First-principles data

* gallium monophosphide (GaP) (No. 166), neutral V_Ga, in the phosphorus-rich limit, using a cell of 28 atoms: rSCAN (remark: doubtful: it includes the strain energy of another functional's geometry) ΔEf 2.51 eV
* 3R-indium zinc sulfide, neutral V_S (next to 3 In and 1 Zn), relative to the pure elements, supercell of 28 atoms: PET-OMat-S (machine-learned potential) (remark: doubtful: it includes the strain energy of another functional's geometry) ΔEf 1.48 eV
* ordered AlAs0.5Sb0.5 (No. 156), neutral V_Sb, relative to the pure elements, supercell of 36 atoms: PBE (remark: doubtful: it includes the strain energy of another functional's geometry) ΔEf 2.59 eV
* ordered Ta0.5Nb0.5Te4 (No. 89), neutral V_Nb, relative to the pure elements, supercell of 40 atoms: PET-OMAD-S (machine-learned potential) ΔEf 2.12 eV
* TlAlPAs (P3m1), neutral Tl vacancy, 36-atom cell, from the pure elements: LDA (remark: doubtful: it includes the strain energy of another functional's geometry) ΔEf 1.30 eV
* FeB-type TiSi (Pnma), neutral Si vacancy, 32-atom cell, Si-rich: PBE ΔEf 2.75 eV
* AgAuO (Cmme), neutral O vacancy, 24-atom cell, from the pure elements: PBE (remark: doubtful: it includes the strain energy of another functional's geometry) ΔEf -0.08 eV
* GeSb2Se4, neutral Se_Ge in a sheet, relative to the pure elements, supercell of 28 atoms: rev-vdW-DF2 ΔEf 1.08 eV
* Al4TeSeS2 (P3m1), neutral S vacancy (site 2 of 2), 72-atom cell, from the pure elements: PET-OMat-S+D3(BJ) (machine-learned potential) ΔEf 4.09 eV
* ordered TiSi0.75Ge0.25 (No. 10), neutral V_Ti (site 2 of 2), relative to the pure elements, supercell of 32 atoms: PET-OMat-S (machine-learned potential) ΔEf 1.76 eV
* calcium pernitride (CaN2) (No. 139), neutral H_i, in the nitrogen-rich limit, using a cell of 24 atoms: PET-MAD-S 1.6 (machine-learned potential) ΔEf 0.74 eV
* Mg6S3SeTe2 (No. 25), neutral S_Te (site 2 of 2), relative to the pure elements, supercell of 24 atoms: PBEsol ΔEf -1.17 eV
* RuCoAl4 (No. 166), neutral Co_Al (10-fold site), relative to the pure elements, supercell of 24 atoms: MACE-MPA-0 (machine-learned potential) ΔEf 0.92 eV
* Mo6IrCu (No. 123), neutral Ir_Mo (next to 4 Cu and 8 Mo), relative to the pure elements, supercell of 32 atoms: PBE ΔEf -0.69 eV
* Ga2AlAs3 (No. 8), neutral Al_Ga, relative to the pure elements, supercell of 30 atoms: rSCAN (remark: doubtful: it includes the strain energy of another functional's geometry) ΔEf -0.37 eV
* MgCdZn4O6 (No. 8), neutral Cd_Zn (site 2 of 4), relative to the pure elements, supercell of 36 atoms: PBE ΔEf 0.95 eV
* Hf3Ti3C2N4 (Cm), neutral Ti vacancy (next to 2 C and 4 N), 36-atom cell, from the pure elements: MACE-MPA-0 (machine-learned potential) ΔEf 4.15 eV
* ordered Mg0.75Cd0.25Cu2 (No. 115), neutral Cu_Mg (next to 12 Cu and 4 Mg), relative to the pure elements, supercell of 24 atoms: LDA (remark: doubtful: it includes the strain energy of another functional's geometry) ΔEf 1.00 eV
* TaNbAsP (No. 44), neutral Ta_Nb, relative to the pure elements, supercell of 36 atoms: SevenNet-0 (machine-learned potential) ΔEf 0.22 eV
* lanthanum oxide iodide (LaOI) (No. 129), neutral Li_i, relative to the pure elements, supercell of 24 atoms: PBEsol ΔEf 0.83 eV
* Cd4HgSe2Te3 (Imm2), neutral Hg-on-Cd antisite (site 2 of 4), 30-atom cell, from the pure elements: PBEsol ΔEf 0.61 eV
* ordered Sn0.0625Si0.4375Ge0.5 (No. 1), neutral V_Si (site 6 of 7), relative to the pure elements, supercell of 32 atoms: r2SCAN (remark: doubtful: it includes the strain energy of another functional's geometry) ΔEf 2.93 eV
* In3AsSb2 (No. 156), neutral V_In (next to 1 As and 3 Sb), relative to the pure elements, supercell of 24 atoms: PBEsol ΔEf 2.29 eV
* 1T-nickel ditelluride (No. 164), neutral Te_Ni, in the nickel-rich limit, using a cell of 27 atoms: SevenNet-0 (machine-learned potential) ΔEf 1.90 eV
* Nb2CuAl (No. 47), neutral Nb_Al, relative to the pure elements, supercell of 32 atoms: MACE-MPA-0 (machine-learned potential) ΔEf 1.39 eV
* t-hafnium dioxide, neutral Hf_i, in the hafnium-rich limit, using a cell of 24 atoms: PBEsol (remark: doubtful: it includes the strain energy of another functional's geometry) ΔEf 4.12 eV
* beta-InSe (P63/mmc), neutral O interstitial, under -4.5% of biaxial strain in the (0001) plane, 32-atom cell, In-rich: SevenNet-l3i5+D3(BJ) (machine-learned potential) ΔEf -0.32 eV
* ordered W0.25Mo0.75Te2 (No. 187), neutral V_Te (site 4 of 4), relative to the pure elements, supercell of 36 atoms: MACE-MPA-0 (machine-learned potential) (remark: doubtful: it includes the strain energy of another functional's geometry) ΔEf 2.24 eV
* Li2AgSn (Fm-3m), neutral Ag-on-Sn antisite, 32-atom cell, from the pure elements: r2SCAN ΔEf 0.38 eV
* lanthanum yttriate (LaYO3) (No. 155), neutral V_O (site 1 of 2), relative to the pure elements, supercell of 40 atoms: PBEsol ΔEf 6.65 eV
* 6H-ZnS (P63mc), neutral Zn vacancy (site 3 of 3), 36-atom cell, Zn-rich: revPBE+D3 (remark: doubtful: it includes the strain energy of another functional's geometry) ΔEf 4.43 eV
* ordered Zr0.2Ti0.8N (No. 12), neutral V_Ti (site 1 of 2), relative to the pure elements, supercell of 30 atoms: PBEsol ΔEf 3.37 eV